At the harmonic transition-state theory on optB88-vdW//rev-vdW-DF2 level, the reaction Ni(tmeda)Cl2* → Ni(CH3N(CH2)CH2CH2N(CH3)CH3)Cl2* + H* on Al/Ni-terminated NiAl(110) (tmeda: tetramethylethylenediamine) (remark: the same calculation in rev-vdW-DF2 missed its lab check on barriers; the barrier may be too low, as DFT didn't follow the whole path) shows a log10(k<sub>1</sub>/s⁻¹), forward step, T = 200 °C of -1.1, a log10(k<sub>1</sub>/s⁻¹), forward step, T = 300 °C of 1.3, a log10(k<sub>1</sub>/s⁻¹), forward step, T = 400 °C of 3.0, a log10 of the reverse rate coefficient in s⁻¹ per surface site at 300 °C, for unit coverages of the reacting species of -0.7 and a base-10 logarithm of the reactive sticking coefficient at 300 °C of -0.5.
According to harmonic transition-state theory on optB88-vdW//rev-vdW-DF2, the surface reaction CNH<sub>2</sub>_ads → NH<sub>2</sub>_ads + C<sub>ads</sub> on Si-terminated WSi<sub>2</sub>(112) in the tetragonal phase (remark: the same calculation in rev-vdW-DF2 missed its lab check on barriers; the surface itself rearranges) has a log10(k<sub>1</sub>/s⁻¹), forward step, T = 200 °C of 3.4, a log10(k<sub>1</sub>/s⁻¹), forward step, T = 300 °C of 5.0, a log10(k<sub>1</sub>/s⁻¹), forward step, T = 400 °C of 6.1 and a log10 of the reverse rate coefficient in s⁻¹ per surface site at 300 °C, for unit coverages of the reacting species of -1.0.
According to harmonic transition-state theory on optB88-vdW//rev-vdW-DF2, dissociation of adsorbed AlClI<sub>2</sub> into AlI<sub>2</sub>* and Cl* on Al-terminated Al<sub>3</sub>Ti(110) (remark: the same calculation in rev-vdW-DF2 missed its lab check on barriers) has a log10(k<sub>1</sub>/s⁻¹), forward step, T = 200 °C of 10.9, a log10(k<sub>1</sub>/s⁻¹), forward step, T = 300 °C of 11.2, a log10(k<sub>1</sub>/s⁻¹), forward step, T = 400 °C of 11.5, a log10 of the reverse rate coefficient in s⁻¹ per surface site at 300 °C, for unit coverages of the reacting species of 11.9 and a base-10 logarithm of the reactive sticking coefficient at 300 °C of 0.0.
According to harmonic transition-state theory on RPBE//rev-vdW-DF2, HN(CH<sub>3</sub>)<sub>2</sub> formation on Al/Co-terminated CoAl(110) via Al(N(CH<sub>3</sub>)<sub>2</sub>) + H → Al + HN(CH<sub>3</sub>)<sub>2</sub> (all species adsorbed) (remark: the saddle is only one stage's, and another may be higher; DFT didn't follow the whole path) has a log10 of the forward rate constant in s⁻¹ at 200 °C, per site at unit coverages of -7.6, a log10 of the forward rate constant in s⁻¹ at 300 °C, per site at unit coverages of -4.1, a log10 of the forward rate constant in s⁻¹ at 400 °C, per site at unit coverages of -1.6 and a log10 of the reverse rate coefficient in s⁻¹ per surface site at 300 °C, for unit coverages of the reacting species of 10.8.
According to harmonic transition-state theory on optB88-vdW//rev-vdW-DF2, CH<sub>3</sub>C(CH<sub>2</sub>)N(a) → CH<sub>3</sub>C(CH)N(a) + H(a) on the Mo(111) facet (remark: the same calculation in rev-vdW-DF2 missed its lab check on barriers) has a log10(k<sub>1</sub>/s⁻¹), forward step, T = 200 °C of 10.9, a log10(k<sub>1</sub>/s⁻¹), forward step, T = 300 °C of 11.3, a log10(k<sub>1</sub>/s⁻¹), forward step, T = 400 °C of 11.6 and a log10 of the reverse rate coefficient in s⁻¹ per surface site at 300 °C, for unit coverages of the reacting species of 4.7.
At the harmonic transition-state theory on r2SCAN+rVV10//rev-vdW-DF2 level, CHCHC(a) → CCHC(a) + H(a) on the Co(0001) facet (remark: the same calculation in rev-vdW-DF2 missed its lab check on barriers) shows a log10(k<sub>1</sub>/s⁻¹), forward step, T = 200 °C of 5.1, a log10(k<sub>1</sub>/s⁻¹), forward step, T = 300 °C of 6.5, a log10(k<sub>1</sub>/s⁻¹), forward step, T = 400 °C of 7.5 and a log10 of the reverse rate coefficient in s⁻¹ per surface site at 300 °C, for unit coverages of the reacting species of 7.7.
At the harmonic transition-state theory on RPBE//rev-vdW-DF2 level, the reaction Mo(N(CH3)2)2(NH3)* → Mo(HN(CH3)2)(N(CH3)2)(NH2)* on Mo/N-terminated β-Mo2N(001) (remark: close to its periodic image, so may depend on the cell's size; further bonds break past the saddle) shows a log10(k<sub>1</sub>/s⁻¹), forward step, T = 200 °C of 0.2, a log10(k<sub>1</sub>/s⁻¹), forward step, T = 300 °C of 2.4, a log10(k<sub>1</sub>/s⁻¹), forward step, T = 400 °C of 3.9 and a common logarithm of the rate constant of the back reaction in s⁻¹ at 300 °C of 0.0.
At the harmonic transition-state theory on optB88-vdW//rev-vdW-DF2 level, Al(CH<sub>3</sub>)<sub>3</sub>* → Al(CH<sub>3</sub>)<sub>2</sub>* + CH<sub>3</sub>* on CH<sub>3</sub>-precovered, Al-terminated θ-CuAl<sub>2</sub>(001) (4.1 CH<sub>3</sub>/nm²) (1.46 nm² of surface per periodic cell) (remark: the same calculation in rev-vdW-DF2 missed its lab check on clean surfaces' barriers; the surface itself rearranges; the saddle has no imaginary mode on a rigid slab; may be too fast, as any rise to the separated fragments isn't counted) shows a log10(k<sub>1</sub>/s⁻¹), forward step, T = 200 °C of 6.9, a log10(k<sub>1</sub>/s⁻¹), forward step, T = 300 °C of 7.7 and a log10(k<sub>1</sub>/s⁻¹), forward step, T = 400 °C of 8.2.
According to harmonic transition-state theory on r2SCAN+rVV10//rev-vdW-DF2, the reaction CHCHCHCHCCHC* + O* → CCHCHCHCCHC* + OH* on Ir(111) (remark: the same calculation in rev-vdW-DF2 missed its lab check on barriers) has a log10 of the forward rate constant in s⁻¹ at 200 °C, per site at unit coverages of -3.8, a log10 of the forward rate constant in s⁻¹ at 300 °C, per site at unit coverages of -0.8, a log10 of the forward rate constant in s⁻¹ at 400 °C, per site at unit coverages of 1.3 and a log10 of the reverse rate coefficient in s⁻¹ per surface site at 300 °C, for unit coverages of the reacting species of -0.7.
According to harmonic transition-state theory on rev-vdW-DF2, the reaction of adsorbed cyclo[C(CHCH<sub>2</sub>)CHCHCHCH] with adsorbed O to adsorbed cyclo[C(CHCH)CHCHCHCH] and OH on Rh(211) (remark: this method missed its lab check on barriers) has a log10 of the forward rate constant in s⁻¹ at 200 °C, per site at unit coverages of 2.2, a log10 of the forward rate constant in s⁻¹ at 300 °C, per site at unit coverages of 4.0, a log10 of the forward rate constant in s⁻¹ at 400 °C, per site at unit coverages of 5.3 and a log10 of the reverse rate coefficient in s⁻¹ per surface site at 300 °C, for unit coverages of the reacting species of 5.1.
At the harmonic transition-state theory on r2SCAN+rVV10//rev-vdW-DF2 level, the reaction Al(N(CH3)2)F* → AlF* + N(CH3)2* on Al-terminated γ-TiAl(110) (remark: the same calculation in rev-vdW-DF2 missed its lab check on barriers; the slab's lower magnetic state isn't used) shows a log10(k<sub>1</sub>/s⁻¹), forward step, T = 200 °C of 3.0, a log10(k<sub>1</sub>/s⁻¹), forward step, T = 300 °C of 4.8, a log10(k<sub>1</sub>/s⁻¹), forward step, T = 400 °C of 6.1 and a log10 of the reverse rate coefficient in s⁻¹ per surface site at 300 °C, for unit coverages of the reacting species of 8.6.
At the harmonic transition-state theory on optB88-vdW//rev-vdW-DF2 level, the reaction CH2OH* → HCHO* + H* on Ni(111) (remark: the same calculation in rev-vdW-DF2 missed its lab check on barriers) shows a log10(k<sub>1</sub>/s⁻¹), forward step, T = 200 °C of 7.5, a log10(k<sub>1</sub>/s⁻¹), forward step, T = 300 °C of 8.5, a log10(k<sub>1</sub>/s⁻¹), forward step, T = 400 °C of 9.2 and a log10 of the reverse rate coefficient in s⁻¹ per surface site at 300 °C, for unit coverages of the reacting species of 4.2.
At the harmonic transition-state theory on optB88-vdW//rev-vdW-DF2 level, decomposition of surface-bound cyclo[CH(SiI)CHCHCHCH] to surface cyclopentadienyl and surface SiI on NiSi(111) terminated by both Ni and Si (remark: the same calculation in rev-vdW-DF2 missed its lab check on barriers; the barrier may be too low, as DFT didn't follow the whole path) shows a log10(k<sub>1</sub>/s⁻¹), forward step, T = 200 °C of 8.7, a log10(k<sub>1</sub>/s⁻¹), forward step, T = 300 °C of 9.7, a log10(k<sub>1</sub>/s⁻¹), forward step, T = 400 °C of 10.4 and a log10 of the reverse rate coefficient in s⁻¹ per surface site at 300 °C, for unit coverages of the reacting species of 2.1.
According to harmonic transition-state theory on optB88-vdW//rev-vdW-DF2, the surface step Ti(NH)Cl<sub>3</sub>* + H* → Ti(NH)Cl<sub>2</sub>* + HCl* on the N/Ti-terminated (100) face of TiN (remark: the same calculation in rev-vdW-DF2 missed its lab check on barriers; only an estimate, as no saddle converged; a reactant or product has no intact minimum) has a log10 of the forward rate constant in s⁻¹ at 200 °C, per site at unit coverages of -16.0, a log10 of the forward rate constant in s⁻¹ at 300 °C, per site at unit coverages of -10.7 and a log10 of the forward rate constant in s⁻¹ at 400 °C, per site at unit coverages of -6.9.
At the harmonic transition-state theory on optB88-vdW//rev-vdW-DF2 level, dissociation of adsorbed SiH<sub>2</sub>Cl<sub>2</sub> into SiHCl<sub>2</sub>* and H* on Si-terminated Mo<sub>5</sub>Si<sub>3</sub>(110) (remark: the same calculation in rev-vdW-DF2 missed its lab check on barriers; the barrier may be too low, as DFT didn't follow the whole path; it probably has a faster way to split) shows a log10(k<sub>1</sub>/s⁻¹), forward step, T = 200 °C of 12.4, a log10(k<sub>1</sub>/s⁻¹), forward step, T = 300 °C of 12.4, a log10(k<sub>1</sub>/s⁻¹), forward step, T = 400 °C of 12.4, a log10 of the reverse rate coefficient in s⁻¹ per surface site at 300 °C, for unit coverages of the reacting species of 5.5 and a base-10 logarithm of the reactive sticking coefficient at 300 °C of 0.0.
According to harmonic transition-state theory on r2SCAN+rVV10//rev-vdW-DF2, CH<sub>3</sub>CH<sub>2</sub>CH<sub>3</sub>* dissociation to CH<sub>3</sub>CH<sub>2</sub>CH<sub>2</sub>* and H* on Mo/Si-terminated t-MoSi<sub>2</sub>(110) (remark: the same calculation in rev-vdW-DF2 missed its lab check on barriers) has a log10(k<sub>1</sub>/s⁻¹), forward step, T = 200 °C of 1.7, a log10(k<sub>1</sub>/s⁻¹), forward step, T = 300 °C of 3.5, a log10(k<sub>1</sub>/s⁻¹), forward step, T = 400 °C of 4.8, a log10 of the reverse rate coefficient in s⁻¹ per surface site at 300 °C, for unit coverages of the reacting species of 7.3 and a base-10 logarithm of the reactive sticking coefficient at 300 °C of -7.5.